First-principles data

With DFT (r2SCAN), we obtain for As1 Sc8 Se7 (Fm-3m) an α²F-weighted log-average phonon energy from r2SCAN of 15.8 meV, a r2SCAN London penetration depth λL in the clean limit of 59 nm, a clean-limit coherence length (r2SCAN) of 229 nm, a spread of SC gap Δ(k) over the FS, r2SCAN of 67 % and a twice the first moment of the Eliashberg function α²F(ω) in r2SCAN of 176 meV².
Calculations on La2Rh3PdGe4 (P-4m2) with DFT (r2SCAN) yield an α²F-weighted log-average phonon energy from r2SCAN of 13.0 meV, a r2SCAN London penetration depth λL in the clean limit of 87 nm, a ξ0 (clean limit) of 30 nm, a spread of SC gap Δ(k) over the FS, r2SCAN of 64 % and a twice the first moment of the Eliashberg function α²F(ω) in r2SCAN of 214 meV².